formula & system & functional & remark & result \\
\hline
an isolated pair of neutral Y and Tc atoms & lowest electronic state found, head-on collision, by centre-of-mass energy & scalar-relativistic MP2 & not checked against measurements; far from CCSD(T), as second order isn't enough & classical turning point at 3 eV 1.595 angstrom; classical turning point at 10 eV 1.494 angstrom; classical turning point at 30 eV 1.340 angstrom \\
isolated system of one neutral carbon atom and one neutral zirconium atom & lowest-lying state found, central collision (b = 0), energy in the centre-of-mass frame & scalar-relativistic MP2 & not checked against measurements & classical turning point at 3000 eV 0.2515 angstrom \\
an isolated pair of neutral Co and I atoms & lowest electronic state found, head-on collision, by centre-of-mass energy & scalar-relativistic PBE0 & not checked against measurements & classical turning point at 1 eV 1.833 angstrom; classical turning point at 3 eV 1.750 angstrom; classical turning point at 10 eV 1.583 angstrom; classical turning point at 30 eV 1.366 angstrom; classical turning point at 100 eV 1.096 angstrom; classical turning point at 300 eV 0.866 angstrom \\
isolated system of one neutral tellurium atom and one neutral iodine atom & lowest-lying state found, central collision (b = 0), energy in the centre-of-mass frame & scalar-relativistic r2SCAN & not checked against measurements & classical turning point at 1 eV 2.138 angstrom; classical turning point at 3 eV 2.046 angstrom; classical turning point at 10 eV 1.859 angstrom; classical turning point at 30 eV 1.614 angstrom; classical turning point at 100 eV 1.296 angstrom; classical turning point at 300 eV 1.019 angstrom \\